r2SCAN predicts that a neutral titanium vacancy (V_Ti) in trigonal TiWP2 (P-3m1) (supercell size: 36 atoms) has an avg. 1NN radial relaxation around the defect (+ outward, − inward) of -0.023 Å and a largest host-atom relaxation distance of 0.034 Å.
r2SCAN gives Ge substituting for Sb in a sheet of Bi4Sb2SeTe8 (1 in 4) a work function φ of 5.3 eV.
PBEsol gives a tantalum-for-zirconium substitution (Ta_Zr) in cubic ZrCrNi4 (F-43m) (1/4 substitution) (remark: not the ground state) a lattice parameter along the a axis of 6.674 Å, a ⟨d⟩ from the doped site to its 16 NNs of 2.766 Å and a change in cell volume per atom of -1.264 %.
N12 predicts that a neutral manganese vacancy (V_Mn) (site 2 of 2) in tetragonal Mn4CuAl5 (P4/mmm) (supercell size: 40 atoms) has a D(E) averaged from about 0.4 eV below to about 0.4 eV above EF of 0.570 states/eV per atom, a DOS spin polarization near EF of -29.03 %, a total spin moment ms of the cell of 33.72 μ_B and a highest spin moment of any atom of 2.412 μ_B.